Calculated properties

We ran the study of adsorption in the RPA (on RPBE's orbitals and r²SCAN+rVV10's structures) on the (0001) surface of AgCuAl2O4 in P-6m2 (sites: 1) and found that its OH adsorption energy (RPA) is 0.13 eV, its OOH adsorption energy (RPA) is 3.18 eV and its ΔΔE_ads(OH − OOH) at the RPA level is -3.05 eV. We ran RPA, on RPBE's structures on the (311) surface plane of Re2Rh intermetallic in Cmcm, no. 63 (sites: 2) and found that its OH adsorption energy (RPA) is -0.98 eV. When the (001) surface plane of titanium tungsten carbide Ti3WC4 in I4/mmm, no. 139 (sites: 1) is calculated with RPA, on RPBE's structures, the OH adsorption energy (RPA) is -0.01 eV. When the (111) surface plane of Hf2Sb3Te in Cm, no. 8 is calculated with RPA, on RPBE's structures, the OH adsorption energy (RPA) is -1.63 eV. When the (011) surface plane of lithium palladium silicide LiPd3Si2 in Imm2, no. 44 is calculated with RPA, on RPBE's structures, the OH adsorption energy (RPA) is -1.35 eV, the ΔE_O* (RPA) is -0.41 eV and the atomic oxygen adsorption energy minus OH adsorption energy within the random-phase approximation (RPA) is 0.94 eV. When the (130) surface plane of zirconium titanium sulfide ZrTi2S in Cmcm, no. 63 (sites: 1) is calculated with RPA, on RPBE's structures, the OH adsorption energy (RPA) is -2.47 eV. When the (0001) surface plane of ZnAl2 intermetallic in P-3m1, no. 164 is calculated with RPA, on RPBE's structures, the OH adsorption energy (RPA) is -0.68 eV. We ran RPA, on RPBE's structures on the (110) surface of Pt2GeBi3 in Pm and found that its OH adsorption energy (RPA) is -0.33 eV, its ΔE_O* (RPA) is 0.61 eV and its atomic oxygen adsorption energy minus OH adsorption energy within the random-phase approximation (RPA) is 0.94 eV. We ran RPA, on RPBE's structures on the (0001) surface plane of DyTh2 intermetallic in P-3m1, no. 164 and found that its OH adsorption energy (RPA) is -2.86 eV. We ran RPA, on RPBE's structures on the (0001) surface plane of scandium carbide Sc2C in P-3m1, no. 164 and found that its OH adsorption energy (RPA) is -2.77 eV. When the (111) surface plane of nickel rhodium arsenide NiRhAs in P4/nmm, no. 129 is calculated with RPA, on RPBE's structures, the OH adsorption energy (RPA) is -0.13 eV, the ΔE_O* (RPA) is 0.59 eV and the atomic oxygen adsorption energy minus OH adsorption energy within the random-phase approximation (RPA) is 0.72 eV. When the (001) surface plane of KNaGdTaO5 in P4/nmm, no. 129 (sites: 1) is calculated with the study of adsorption in the RPA (on RPBE's orbitals and r²SCAN's structures), the OH adsorption energy (RPA) is 1.57 eV.